beta-brass (CuZn) | GGA-PBE | bulk elastic modulus 118 GPa; vs lab value: bulk modulus = 116.1 GPa (298 K, adiabatic, from single-crystal elastic constants, ultrasonic)
In2GaAl3N6 (P3m1) | GGA-PBE | lowest ω_opt(Γ) (< 0 if imaginary) 57.31 cm^-1
Au3CuSn4 (P2/m), under uniaxial strain of +3% in the [001] direction | PET-OMat-S (machine-learned potential) | strain energy per atom 2.983 meV per atom | uniaxial tensile stress (negative in compression) 1.348 GPa
Ru2ZrN3 (P-3m1) | MACE-MPA-0 (machine-learned potential) | cell volume per atom 13.2 Å^3/atom
ordered Mg0.6Zn0.4S (I4/mmm) | GGA-PBEsol | cell volume per atom 16.8 Å^3/atom
HfSn3Se8 (Pm-3m), P = 4 GPa | RPBE | near-Fermi-level density of states (DOS, window half-width ≈ 0.4 eV) 0.677 states/eV per atom
HfSSe (P3m1) | LDA | polycrystalline shear modulus in the Voigt-Reuss-Hill approximation 29.41 GPa | Young's modulus (Voigt–Reuss–Hill average) 71.74 GPa | C11 142.2 GPa | C12 29.16 GPa | C13 10.48 GPa
CuGaSi (P42/mmc) | PET-OMat-S (machine-learned potential) | cell volume per atom 16.2 Å^3/atom
ZrNbN2 (P4/mmm) | r²SCAN | lowest ω_opt(Γ) (< 0 if imaginary) 115.1 cm^-1
GeSi2N4 (Pm), under uniaxial strain of +1% in the [010] direction | GFN1-xTB (tight binding) | cell volume per atom 11.9 Å^3/atom
NaLaW2Se8 (I-4) | GGA-PBEsol | hole effective mass (harmonic mean over directions) 0.940 m0
ordered Sn1.5Si1.5N4 (Pm), (010) in-plane biaxial strain of +2.4% | LDA (remark: doubtful) | hole effective mass (harmonic mean over directions) 1.865 m0